r²SCAN+rVV10 gives Rb₄AgAu₃ [Im3̄m] a volume of 33 Å³/atom.
r²SCAN predicts that Au₄HgTl₂ [R3̄m] has a volume of 23 Å³/atom.
PBE gives PaFe₂Si₂ [I4/mmm] a volume of 15 Å³/atom.
HSE06 predicts that YCuAsI [P-3m1] has a volume of 28 Å³/atom.